DFT (r2SCAN) run on Li4CaPbP2H2 (Amm2), superlattice with 1/1 periodicity finished: Ca–neighbour distance averaged over the 17 closest atoms = 3.064 Å